First-principles data

Formula & Symmetry & Method & Formation energy [eV per atom] \\
\hline
Cu2MgSe2 & P2_1, monoclinic & r2SCAN meta-GGA & -0.58 \\